Simulation summary

r2SCAN+rVV10 predicts that H-adatom-decorated Nb_Mo in isolated 1L 2H-MoTe₂ (remark: the same atoms are lower as another defect; not checked against measurements) has a binding energy (neutral defects, positive means attraction) of 1.14 eV.
r2SCAN+rVV10 predicts that Ta on W's site beside O on Se's site in free-standing monolayer 2H-WSe2 (remark: not checked against measurements) has a binding energy (neutral defects, positive means attraction) of 0.27 eV.
r2SCAN+rVV10 gives a free-standing 2H-MoS₂ monolayer containing F_S next to V_S in the opposite S sublayer (remark: not checked against measurements) a binding energy (neutral defects, positive means attraction) of 0.32 eV.
rev-vdW-DF2 gives N on S's site beside a vacancy of S in the same plane in free-standing monolayer 2H-WS2 (remark: not checked against measurements) a binding energy (neutral defects, positive means attraction) of 0.05 eV.
HSE06 gives Ta on Mo's site beside a vacancy of Se in free-standing monolayer 2H-MoSe2 (remark: not checked against measurements) a binding energy (neutral defects, positive means attraction) of 0.12 eV.